Simulation summary

Within r2SCAN, ordered YSn0.5Si0.5 [P21/m] is found to have a shear modulus G of 51.4 GPa, a tensile modulus of 127 GPa, a lateral contraction ratio ν of 0.23, a mass per unit volume of 5.46 g/cm³, an inverse volume compressibility of 79.0 GPa and a universal elastic anisotropy index of 0.82.
Within r2SCAN, MoAgO3F [P21/m] is found to have a shear modulus G of 15.9 GPa, a tensile modulus of 44.4 GPa, a lateral contraction ratio ν of 0.40, a mass per unit volume of 5.32 g/cm³, an inverse volume compressibility of 63.9 GPa and a universal elastic anisotropy index of 12.
Sc2AlN [P63/mmc] was studied in r2SCAN, where its shear modulus G equals 83.2 GPa, its tensile modulus equals 201 GPa, its lateral contraction ratio ν equals 0.20, its mass per unit volume equals 3.37 g/cm³, its inverse volume compressibility equals 113 GPa and its universal elastic anisotropy index equals 0.01.
Within r2SCAN, NbBiBa2O6 [C2/m] is found to have a shear modulus G of 43.4 GPa, a tensile modulus of 117 GPa, a lateral contraction ratio ν of 0.35, a mass per unit volume of 7.08 g/cm³, an inverse volume compressibility of 133 GPa and a universal elastic anisotropy index of 1.2.
BiSr4As2 [I-42d] was studied in r2SCAN+rVV10, where its shear modulus G equals 16.6 GPa, its tensile modulus equals 43.3 GPa, its lateral contraction ratio ν equals 0.31, its mass per unit volume equals 5.24 g/cm³, its inverse volume compressibility equals 37.3 GPa and its universal elastic anisotropy index equals 1.5.
Within r2SCAN, Ru2CaC2 [I4/mmm] is found to have a shear modulus G of 52.7 GPa, a tensile modulus of 137 GPa, a lateral contraction ratio ν of 0.30, a mass per unit volume of 6.21 g/cm³, an inverse volume compressibility of 105 GPa and a universal elastic anisotropy index of 5.9.
Ru2Pt [I4/mmm] was studied in r2SCAN, where its shear modulus G equals 178 GPa, its tensile modulus equals 446 GPa, its lateral contraction ratio ν equals 0.26, its mass per unit volume equals 15.6 g/cm³, its inverse volume compressibility equals 306 GPa and its universal elastic anisotropy index equals 0.23.
D023 Ag3Mg was studied in r2SCAN, where its shear modulus G equals 32.9 GPa, its tensile modulus equals 87.7 GPa, its lateral contraction ratio ν equals 0.33, its mass per unit volume equals 8.29 g/cm³, its inverse volume compressibility equals 88.5 GPa and its universal elastic anisotropy index equals 1.8.
Within r2SCAN, CoAsS [P213] is found to have a shear modulus G of 120 GPa, a tensile modulus of 281 GPa, a lateral contraction ratio ν of 0.17, a mass per unit volume of 6.41 g/cm³, an inverse volume compressibility of 142 GPa and a universal elastic anisotropy index of 0.17. Experiment gives CoAsS (P213) a density of 6330 kg/m³ (cobaltite).
Within r2SCAN, AlAu6Ba [R-3m] is found to have a shear modulus G of 17.6 GPa, a tensile modulus of 49.4 GPa, a lateral contraction ratio ν of 0.41, a mass per unit volume of 12.4 g/cm³, an inverse volume compressibility of 86.4 GPa and a universal elastic anisotropy index of 3.0.
ZrBa5N4F2 [Amm2] was studied in r2SCAN, where its shear modulus G equals 20.6 GPa, its tensile modulus equals 55.3 GPa, its lateral contraction ratio ν equals 0.34, its mass per unit volume equals 5.45 g/cm³, its inverse volume compressibility equals 58.2 GPa and its universal elastic anisotropy index equals 0.48.
AgNi2Si4 [R-3m] was studied in r2SCAN, where its shear modulus G equals 59.5 GPa, its tensile modulus equals 156 GPa, its lateral contraction ratio ν equals 0.31, its mass per unit volume equals 5.64 g/cm³, its inverse volume compressibility equals 138 GPa and its universal elastic anisotropy index equals 0.83.